{"compound": "Ta", "space_group": "#229", "method": "DFT (PBEsol)", "N(E) within ~0.2 eV of E_F [states/eV per atom]": 1.308, "mean carrier speed at the Fermi energy [10⁵ m/s]": 6.102, "G_H [GPa]": 71.60, "E_VRH [GPa]": 192.7, "single-crystal elastic constant C11 [GPa]": 289.4, "single-crystal elastic constant C12 [GPa]": 167.2, "experiment": "shear modulus = 69.2 GPa (bcc), Young's modulus = 186 GPa (wire), C11 = 262 GPa (single crystal, 298 K), C12 = 161 GPa (single crystal, 300 K)"}
{"compound": "TiGa8", "space_group": "#139", "method": "AM05", "N(E) within ~0.2 eV of E_F [states/eV per atom]": 0.667}
{"compound": "Mg2AgCd", "space_group": "#225", "system": "pressurized to 4 GPa", "method": "DFT (PBEsol)", "N(E) within ~0.2 eV of E_F [states/eV per atom]": 0.257, "mean carrier speed at the Fermi energy [10⁵ m/s]": 13.10}
{"compound": "IrCoNiSi6", "space_group": "#107", "system": "biaxially strained by +3% in the (001) plane", "method": "DFT (r2SCAN)", "N(E) within ~0.2 eV of E_F [states/eV per atom]": 0.277}
{"compound": "purple plague (AuAl2)", "space_group": "#225", "system": "in the unit cell of AuGa2", "method": "r²SCAN+D3(BJ)", "N(E) within ~0.2 eV of E_F [states/eV per atom]": 0.298, "mean carrier speed at the Fermi energy [10⁵ m/s]": 11.24, "G_H [GPa]": 43.98, "E_VRH [GPa]": 115.1, "single-crystal elastic constant C11 [GPa]": 141.1, "single-crystal elastic constant C12 [GPa]": 79.69}
{"compound": "TiNb2TaC4", "space_group": "#10", "system": "uniaxial strain ∥ [100]: +3%", "method": "DFT (PBE)", "N(E) within ~0.2 eV of E_F [states/eV per atom]": 0.355, "E_strain [meV/atom]": 13.69, "tension-positive uniaxial stress [GPa]": 13.33}
{"compound": "HfWN2", "space_group": "#187", "method": "DFT (r2SCAN)", "N(E) within ~0.2 eV of E_F [states/eV per atom]": 0.136}
{"compound": "Se", "space_group": "Pm-3m", "method": "r²SCAN+D3(BJ)", "N(E) within ~0.2 eV of E_F [states/eV per atom]": 0.463, "mean carrier speed at the Fermi energy [10⁵ m/s]": 16.58}
{"compound": "SrCaTa2O6", "space_group": "#121", "system": "biaxially strained by +3% in the (110) plane", "method": "DFT (PBEsol)", "N(E) within ~0.2 eV of E_F [states/eV per atom]": 0.272, "avg. in-plane stress (+ = tension) [GPa]": 11.92}
{"compound": "Nd2VCrO6", "space_group": "#123", "method": "DFT (PBE)", "N(E) within ~0.2 eV of E_F [states/eV per atom]": 1.530, "spin polarization near the Fermi level [%]": 81.06, "largest on-site spin moment [Bohr magnetons]": 3.161}
{"compound": "PbSi3C2Ge2", "space_group": "#156", "system": "pressurized to 6 GPa", "method": "DFT (r2SCAN)", "remark": "doubtful: the k-mesh, or the interpolation on it, may be too coarse", "N(E) within ~0.2 eV of E_F [states/eV per atom]": 0.162}
{"compound": "MgTl2As2", "space_group": "R-3m", "system": "on the lattice of MgAl2As2", "method": "DFT (PBE)", "N(E) within ~0.2 eV of E_F [states/eV per atom]": 0.204}
{"compound": "Zr5CN4", "space_group": "#166", "method": "DFT (PBEsol)", "N(E) within ~0.2 eV of E_F [states/eV per atom]": 0.325}
{"compound": "NaLiCo2O4", "space_group": "Pmm2", "system": "-2.4% uniaxial strain along [001], other dimensions held", "method": "DFT (PBE)", "remark": "doubtful", "N(E) within ~0.2 eV of E_F [states/eV per atom]": 0.403}
{"compound": "Ti2CN", "space_group": "#166", "system": "biaxially strained by +3% in the (0001) plane", "method": "RPBE", "N(E) within ~0.2 eV of E_F [states/eV per atom]": 0.330, "mean carrier speed at the Fermi energy [10⁵ m/s]": 5.819}
{"compound": "InBAsSb", "space_group": "#160", "method": "PBE+D3(BJ)", "N(E) within ~0.2 eV of E_F [states/eV per atom]": 0.373, "mean carrier speed at the Fermi energy [10⁵ m/s]": 8.759}
{"compound": "FeCoB2", "space_group": "#31", "system": "applied [001]–[100] shear of +2.4%", "method": "DFT (PBE)", "N(E) within ~0.2 eV of E_F [states/eV per atom]": 0.602, "spin polarization near the Fermi level [%]": -66.06, "largest on-site spin moment [Bohr magnetons]": 1.252, "E_strain [meV/atom]": 2.706, "τ [GPa]": 4.601}
{"compound": "TiSi2C2Sn", "space_group": "P3m1", "method": "DFT (PBE)", "N(E) within ~0.2 eV of E_F [states/eV per atom]": 0.451, "largest on-site spin moment [Bohr magnetons]": 0.107}
{"compound": "HfVO4", "space_group": "#65", "system": "pressurized to 8 GPa", "method": "DFT (PBE)", "N(E) within ~0.2 eV of E_F [states/eV per atom]": 0.519, "spin polarization near the Fermi level [%]": 99.99, "largest on-site spin moment [Bohr magnetons]": 0.991}
{"compound": "BVS4", "space_group": "Cmmm", "system": "at 15 GPa", "method": "DFT (PBE)", "N(E) within ~0.2 eV of E_F [states/eV per atom]": 0.460, "largest on-site spin moment [Bohr magnetons]": 0.000}
{"compound": "Ru6Ge2Si", "space_group": "#174", "system": "biaxially strained by +0.5% in the (0001) plane", "method": "PW91", "N(E) within ~0.2 eV of E_F [states/eV per atom]": 0.841, "E_strain [meV/atom]": 0.663, "avg. in-plane stress (+ = tension) [GPa]": 1.790}
{"compound": "CsN2", "space_group": "I4/mmm", "system": "on the lattice of CsO2", "method": "DFT-LDA", "N(E) within ~0.2 eV of E_F [states/eV per atom]": 0.514, "mean carrier speed at the Fermi energy [10⁵ m/s]": 4.653}
{"compound": "Ni4SiGe3", "space_group": "Pm", "system": "+2% uniaxial strain along [001], other dimensions held", "method": "AM05", "N(E) within ~0.2 eV of E_F [states/eV per atom]": 0.318}
{"compound": "LiTi3S6", "space_group": "#164", "method": "RPBE", "N(E) within ~0.2 eV of E_F [states/eV per atom]": 0.355}